{"formula": "CuCa2Ge2", "sg": "C2/m", "case": "(010) slab, d_slab = 4.3 Å", "xc": "DFT-LDA", "density of states within about 0.2 eV of the Fermi level [states/eV per atom]": 0.726}
{"formula": "SnPd2Ti", "sg": "I4/mmm", "case": "(100) slab, d_slab = 4.3 Å", "xc": "r²SCAN", "density of states within about 0.2 eV of the Fermi level [states/eV per atom]": 0.777}
{"formula": "CuThAsO", "sg": "P4/nmm", "case": "(100) slab, d_slab = 7.9 Å", "xc": "GGA-PBEsol", "density of states within about 0.2 eV of the Fermi level [states/eV per atom]": 0.335}
{"formula": "CuBa2O4", "sg": "I4/mmm", "case": "(001) slab, d_slab = 19.1 Å", "xc": "r²SCAN", "density of states within about 0.2 eV of the Fermi level [states/eV per atom]": 0.523}
{"formula": "Al2In3Ti3", "sg": "P-62m", "case": "(10-10) slab, d_slab = 19.2 Å", "xc": "AM05", "density of states within about 0.2 eV of the Fermi level [states/eV per atom]": 0.722}
{"formula": "RhCo3Ni2Al6", "sg": "C2/m", "case": "(001) surface, 18.3 Å film", "xc": "HSEsol", "density of states within about 0.2 eV of the Fermi level [states/eV per atom]": 0.215, "spin polarisation near the Fermi level [%]": 19.16, "largest spin moment on one atom [μB]": 1.580}
{"formula": "Co5V", "sg": "Cmmm", "xc": "PBEsol+SOC", "remark": "doubtful", "density of states within about 0.2 eV of the Fermi level [states/eV per atom]": 1.215, "largest spin moment on one atom [μB]": 1.181, "largest orbital moment on one atom, in size [μB]": 0.049}
{"formula": "Sc4RhAu2Ag", "sg": "R-3m", "case": "(10-10) surface, 5.4 Å film", "xc": "HSE", "density of states within about 0.2 eV of the Fermi level [states/eV per atom]": 0.561}
{"formula": "NiLa3", "sg": "Pnma", "case": "(100) slab, d_slab = 10.5 Å", "xc": "GGA-PBEsol", "density of states within about 0.2 eV of the Fermi level [states/eV per atom]": 1.372}
{"formula": "In", "sg": "P6_3/m", "case": "(10-11) slab, d_slab = 8.2 Å", "xc": "BLYP", "density of states within about 0.2 eV of the Fermi level [states/eV per atom]": 0.432}
{"formula": "Al3ZnCa3Ge2", "sg": "P-62m", "case": "(10-10) slab, d_slab = 18.1 Å", "xc": "GGA-PBEsol", "density of states within about 0.2 eV of the Fermi level [states/eV per atom]": 0.348}
{"formula": "ZnAuNi2", "sg": "I-4m2", "case": "(100) slab, d_slab = 3.7 Å", "xc": "r²SCAN", "density of states within about 0.2 eV of the Fermi level [states/eV per atom]": 0.953}